Calculated properties

| Compound | Symmetry | Functional | Result |
|---|---|---|---|
| SnCdMgO<sub>4</sub> | Imma | r2SCAN | CBM effective mass 0.27 m_e |
| Ga<sub>5</sub>CuY<sub>2</sub> | I4mm | r2SCAN | zz component of the Y electric-field-gradient tensor in its principal axis system -2.35 ×10²¹ V/m²; η of the EFG at Y 0.36; zz component of the Cu electric-field-gradient tensor in its principal axis system 3.52 ×10²¹ V/m²; η of the EFG at Cu 0.00; size of the Cu NMR quadrupolar coupling C<sub>Q</sub> 18.7 MHz; max. NQR freq. (Cu) 9.37 MHz |
| CaSc3Rh4 | R-3m | r2SCAN | average Bader volume per Ca atom 11.5 Å³; average Bader volume per Sc atom 10.4 Å³; average Bader volume per Rh atom 23.7 Å³ |
| CoMgTeO<sub>6</sub> | P312 | r²SCAN+U | Curie-Weiss temperature θ<sub>CW</sub> -34 K |
| BaSrSeF2 | P4mm | r²SCAN+rVV10 | calculated bandgap 2.77 eV |
| Nb<sub>4</sub>Ge<sub>2</sub>CN | P-3m1 | r2SCAN | mean Bader charge on niobium atoms 1.38 e; mean Bader charge on germanium atoms -0.95 e; mean Bader charge on carbon atoms -1.86 e; mean Bader charge on nitrogen atoms -1.75 e |
| FeRb<sub>2</sub>Se<sub>3</sub> | Cmcm | r²SCAN+rVV10 | formation energy per atom -0.92 eV/atom |
| Ti4SnP2S | P-6m2 | r2SCAN | stiffness matrix element C<sub>11</sub> 189 GPa; stiffness matrix element C<sub>12</sub> 81.2 GPa; stiffness matrix element C<sub>13</sub> 90.2 GPa; stiffness matrix element C<sub>33</sub> 194 GPa; stiffness matrix element C<sub>44</sub> 105 GPa |